Calculated properties

The 99Ru Mössbauer resonance in Cr$_2$NiRu [I4/mmm] was studied in r²SCAN, where its Ru isomer shift δ (vs. Ru metal) equals 0.12 mm/s, its eQV_zz(Ru) equals 0.28 mm/s, its V$_{zz}$ at the Ru nucleus equals 3.67 ×10²¹ V/m² and its η$_Q$(Ru) equals 0.00.
The 99Ru Mössbauer resonance in CaRuPd$_2$Ga$_4$ [R$\bar{3}$m] was studied in r²SCAN, where its Ru isomer shift δ (vs. Ru metal) equals -0.58 mm/s and its eQV_zz(Ru) equals 0.03 mm/s.